Computed values

| Crystal | Space group | System | Method | Remark | Largest atomic shift in the host crystal [angstrom] |
|---|---|---|---|---|---|
| MgLa2FeO6 | R-3 | neutral O vacancy, 40-atom cell | DFT (r2SCAN) | - | 0.404 |
| tetragonal HgSSe2Zn2 | I-4m2 | S_i^0, 30-site supercell | DFT (r2SCAN) | - | 1.039 |
| monoclinic Nb5Ta2 | C2/m | Nb_Ta^0, 28-site supercell | DFT (r2SCAN) | - | 0.019 |
| Zr4RhCo | I422 | neutral H interstitial, 24-atom cell | DFT (r2SCAN) | - | 0.092 |
| hexagonal CuKSe | P63/mmc | K_i^0, 24-site supercell | DFT (r2SCAN) | - | 0.529 |
| monoclinic Ca6Ge2O | P21/c | N_i^0, 36-site supercell | DFT (r2SCAN) | - | 0.148 |
| triclinic In3S4 | P-1 | B_i^0, 35-site supercell | DFT (r2SCAN) | - | 1.263 |
| La2Au3Al4Ge | P-4m2 | neutral Ge interstitial, 30-atom cell | DFT (r2SCAN) | - | 2.381 |
| tetragonal Au2RhY | P4/mmm | Ar_i^0, 32-site supercell | DFT (r2SCAN) | - | 2.923 |
| monoclinic KS5Ta | P21/c | S_i^0, 56-site supercell | DFT (r2SCAN) | - | 1.542 |
| trigonal CNbSnV | P-3m1 | H_i^0, 32-site supercell | DFT (r2SCAN) | - | 0.134 |
| trigonal Li2Se2Sr | P-3m1 | Sr_i^0, 30-site supercell | DFT (r2SCAN) | - | 0.300 |
| orthorhombic InNbO4 | Pnc2 | Nb_i^0, 24-site supercell | hybrid DFT (HSE06) | - | 0.177 |
| spinel CdIn2O4 | - | Zn_i^0, 28-site supercell | DFT-PBEsol | - | 1.509 |
| hexagonal Hf2InN | P63/mmc | C_i^0, 32-site supercell | DFT (r2SCAN) | - | 2.222 |
| tetragonal AgAu4Mg2Zn | P4/mmm | N_i^0, 32-site supercell | DFT (r2SCAN) | - | 0.352 |
| trigonal CMn6N2 | P-31m | H_i^0, 27-site supercell | DFT (r2SCAN) | - | 0.066 |
| Cd4GeSiO8 | P2/m | neutral Ge interstitial, 28-atom cell | DFT (r2SCAN) | - | 0.567 |
| monoclinic N3W2 | Cm | W_i^0, 30-site supercell | DFT (r2SCAN) | - | 0.173 |
| monoclinic In3N2P | Cc | P_i^0, 36-site supercell | DFT (r2SCAN) | - | 1.095 |
| hexagonal Cr6Ge6Zr | P6/mmm | C_i^0, 39-site supercell | DFT (r2SCAN) | - | 0.488 |
| monoclinic NbSe6Te2W3 | Pm | Li_i^0, 24-site supercell | r2SCAN+rVV10 | doubtful: the cells may differ in a second way, such as a distortion that only some of them made, so their differences needn't come from the stated change | 1.053 |
| cubic AsNaSr | F-43m | Li_i^0, 24-site supercell | DFT (r2SCAN) | - | 2.886 |
| trigonal AsB6P2Sb3 | P3m1 | Sb_i^0, 48-site supercell | DFT (r2SCAN) | - | 1.053 |